Computed values

- MoCoGa (I4mm): DFT-r2SCAN formation energy -0.1 eV per atom
- SbTeAt (P3m1): r2SCAN+rVV10 formation energy -0.2 eV per atom
- Nb2Ru3Si2 (R3m): DFT-r2SCAN formation energy -0.6 eV per atom
- KIn5Cl6 (C2/m): r2SCAN+rVV10 formation energy -1.2 eV per atom
- Cs2YPaSe4 (P2/m): r2SCAN+rVV10 formation energy -1.8 eV per atom
- Ca2MgNi4Ge3 (P-4m2): DFT-r2SCAN formation energy -0.5 eV per atom
- K2GaF5 (C2/m): DFT-r2SCAN formation energy -3.1 eV per atom
- Au8GaSi2 (C2/m): DFT-r2SCAN formation energy 0.0 eV per atom
- Nb3O2Cl5 (Pnnm): DFT-r2SCAN formation energy -2.0 eV per atom
- SrNi5P2 (Immm): DFT-r2SCAN formation energy -0.6 eV per atom
- FrNiCl3 (P6_3/mmc): r2SCAN+U+rVV10 formation energy -1.6 eV per atom
- K8Cr4UO18(NO3)2 (P-1): DFT-r2SCAN formation energy -2.0 eV per atom
- CaPdSi (P2_1/c): DFT-r2SCAN formation energy -0.8 eV per atom
- Zn3Mn2Si4O14 (C2/c): r2SCAN+U formation energy -2.5 eV per atom
- CaCuAu4Al2 (R-3m): DFT-r2SCAN formation energy -0.5 eV per atom
- SbTe3 (Pmmm): r2SCAN+rVV10 formation energy 0.0 eV per atom
- ScPd4Zn3 (R-3m): DFT-r2SCAN formation energy -0.7 eV per atom
- Sr2La6Cu3TiO16 (Cmmm): r2SCAN+U formation energy -3.0 eV per atom
- UFeGa5 (P4/mmm): DFT-r2SCAN formation energy -0.3 eV per atom
- TiZn7 (R-3m): DFT-r2SCAN formation energy -0.1 eV per atom
- LaOs4B4 (P4_2/n): DFT-r2SCAN formation energy -0.4 eV per atom
- Ag2ReCl7 (C2/c): r2SCAN+rVV10 formation energy -0.7 eV per atom
- Nb3Mn5Co3Al (P3m1): DFT-r2SCAN formation energy -0.1 eV per atom
- Ca2Ir4GaP3 (P-4m2): DFT-r2SCAN formation energy -0.9 eV per atom
- Sr2MnSnO6 (Fm-3m): r2SCAN+U formation energy -2.5 eV per atom
- MnNi2 (C2/m): DFT-r2SCAN formation energy -0.2 eV per atom
- V8W5 (R-3m): DFT-r2SCAN formation energy 0.0 eV per atom
- LaCo5Si3 (Cmcm): DFT-r2SCAN formation energy -0.5 eV per atom
- YScN2 (P4/mmm): DFT-r2SCAN formation energy -2.0 eV per atom
- CuMg2WO6 (P1): r2SCAN+U formation energy -2.2 eV per atom
- NbNiGa (F-43m): DFT-r2SCAN formation energy -0.4 eV per atom
- Cs5Np2F12 (C2/m): DFT-r2SCAN formation energy -3.5 eV per atom